First-principles data

COOH adsorbed on Mo(321) precovered with 1.8 acac per nm², 1.67 nm² cell, acac: acetylacetonate / RPBE//rev-vdW-DF2 (remark: the same calculation in rev-vdW-DF2 missed its lab check on clean surfaces; the layer has a lower arrangement that the search missed; the clean surface's cell may differ in width) / E_ads − E_ads(clean surface), positive if weaker 0.14 eV
baddeleyite-type HfO2, Ba at the Hf position neighboring a F interstitial (Ba_{Hf}–F_{i}), charge -1, on the O site with 3 Hf at 2.04 to 2.14 Å, atom: Ba with 7 O at 2.41 to 2.70 Å and 1 F at 2.42 Å, part of the defect / DFT-r2SCAN / net Bader charge on Ba in the ground state 1.59 e